Calculations on a surface Mg atom (bonded to 5 O, and to I of the adsorbate; level with the adsorbate-free surface's top heavy atom; one of 2 alike) beside intact adsorbed SiH2I2 on bare, unpassivated (100) MgO (coverage 0.71 per nm²) with r²SCAN on r²SCAN+rVV10 geometries yield a Bader atomic charge q(Mg) in the electronic ground state of 1.67 e and a final-state Bader charge of Mg, including the core-hole charge of 2.23 e.